DFT-PBEsol gives Tl2MnSnCl6 (11-20) in R-3 (11.1 Å slab) (remark: not the ground state) a net moment of 0.50 μB/atom.
MS2 predicts that BeCdSnSiP4 in I-4 has a mean electron mass of 0.32 m_e.
DFT-r2SCAN predicts that the (010) surface of ZrMnGe in Pnma (7.4 Å film) (remark: doubtful: it includes the strain energy of another functional's geometry) has a surface energy of 1.96 J/m2.
HISS+SOC gives Cs2SiH6 (11-20) in P-3m1 (11.5 Å slab) a theoretical band gap of 3.16 eV.
DFT-HSE06 predicts that Fe4PdNi7 (001) in P-1 (12.3 Å slab) has a density of states within about 0.2 eV of the Fermi level of 0.251 states/eV per atom, a spin polarisation near the Fermi level of -21.43 % and a largest spin moment on one atom of 3.491 μB.
WC predicts that ordered CaSnAs0.5P0.5 in P4mm has a density of states within about 0.2 eV of the Fermi level of 0.232 states/eV per atom.
DFT-r2SCAN gives Fe5Co2Pd2Ni in P4/mmm an elastic constant C13 of 153.9 GPa, an elastic constant C33 of 261.4 GPa, an elastic constant C44 of 100.3 GPa, a largest spin moment on one atom of 3.222 μB and a Poisson's ratio (Hill average) of 0.311.
DFT-r2SCAN gives titanium on the tin site in Pd6SnTe2 in Cm (substitution level 1/4) a density of states within about 0.4 eV of the Fermi level of 0.435 states/eV per atom.
rMS-RPBEl gives V6Au in R-3 a theoretical band gap of 0.00 eV.
DFT-r2SCAN gives tin on the vanadium site in V3W5 in Im-3m (substitution level 1/12) a density of states within about 0.4 eV of the Fermi level of 0.678 states/eV per atom.
DFT-HSE06 predicts that the (11-20) surface of In2Al2P3As in P3m1 (8.1 Å film) has a mean distance to the nearest neighbour of 2.415 Å, a distance between the film's outermost nuclei of 6.749 Å and a shortest distance between two atoms of 2.310 Å.
PET-MAD-S 1.6 (machine-learned potential) gives BaMg2Ag2Ga2 (10-11) in R-3m (11.6 Å slab) a surface energy of 1.03 J/m2.
DFT-PBEsol predicts that Zr6C5O in C2/m has a density of states within about 0.4 eV of the Fermi level of 0.221 states/eV per atom.
DFT-PBEsol predicts that aragonite calcium carbonate (001) in Pnma (4.0 Å slab) has an electron affinity of 1.32 eV.
DFT (LDA) gives VMoGe4 in Cmmm a density of states within about 0.4 eV of the Fermi level of 0.402 states/eV per atom.
DFT-r2SCAN gives TaIrSi in Pnma a density of states within about 0.4 eV of the Fermi level of 0.267 states/eV per atom.
r2SCAN+rVV10 gives TiMnO4 (001) in P2/c (7.3 Å slab) (remark: not the ground state) an ionization energy of 6.83 eV.
HSE06+D3 predicts that a nanosheet of CuBiSeTe in R-3m (thickness 1 layer) has a theoretical band gap of 1.00 eV.
r2SCAN+rVV10 predicts that Co3GaN in R-3m has a density of states within about 0.4 eV of the Fermi level of 0.409 states/eV per atom, a spin polarisation near the Fermi level of -45.64 % and a largest spin moment on one atom of 1.079 μB.
MACE-MPA-0 (machine-learned potential) predicts that RhAl4Ge (110) in I41/amd (8.4 Å slab) has a surface energy of 1.08 J/m2.
DFT (LDA) predicts that Ni3Ge (100) in I4/mmm (5.4 Å slab) has a density of states within about 0.2 eV of the Fermi level of 1.176 states/eV per atom.
r2SCAN-L predicts that Mg2ScCd in I4/mmm has a density of states within about 0.4 eV of the Fermi level of 0.531 states/eV per atom.
TASK predicts that tungsten on the scandium site (next to 9 Ag and 1 Au) in Sc2AuAg3 in P4mm (substitution level 1/8) has a density of states within about 0.4 eV of the Fermi level of 0.321 states/eV per atom.
rSCAN gives a neutral missing aluminum atom in YSc3Al2N6 in P2/m (supercell of 24 atoms) a net spin moment of the cell of 2.937 μB and a largest spin moment on one atom of 0.437 μB.
DFT-r2SCAN predicts that CoPdNi3 (11-20) in R3m (7.6 Å slab) has a mean distance to the nearest neighbour of 2.388 Å, a distance between the film's outermost nuclei of 6.928 Å and a shortest distance between two atoms of 2.306 Å.
DFT-HSE06 predicts that BaSrLaFeO6 in F-43m (remark: not the ground state; doubtful: the cell and its end members may not have kept one structure) has an energy of mixing from Ba2LaFeO6 and Sr2LaFeO6 in the Fm-3m structure of 2.508 meV/atom.
DFT-r2SCAN predicts that a nanosheet of HfVS2Se2 in Pm (2-layer-thick film) has a net moment of 0.18 μB/atom.
DFT-HSE06 gives a neutral Si vacancy (site 6 of 7) in SnGe2Si7 in P1 (30-atom cell) (remark: doubtful: the moment doesn't fit the electron count, so bands are partly filled on this k-mesh) a theoretical gap between filled and empty levels of 0.000 eV, a net spin moment of the cell of 1 μB and a largest spin moment on one atom of 0.187 μB.
DFT (LDA) gives a neutral missing magnesium atom in MgTiNi4 in F-43m (supercell of 24 atoms) a density of states within about 0.4 eV of the Fermi level of 0.881 states/eV per atom.
DFT (LDA) predicts that Y5Sc3C2N2S4 in Cm (remark: doubtful: it includes the strain energy of another functional's geometry) has an energy of formation of -1.85 eV/atom.
DFT-r2SCAN predicts that Mn3Co in Fm-3m has a lattice constant a of 5.985 Å, a density of 6.932 g/cm³, a mean distance to the nearest neighbour of 2.592 Å and a shortest distance between two atoms of 2.592 Å.
r2SCANh predicts that K substituting for Rb in RbUO3 in Pm-3m (1 in 7) has a theoretical gap between filled and empty levels of 2.606 eV, a net spin moment of the cell of 7 μB and a largest spin moment on one atom of 0.890 μB.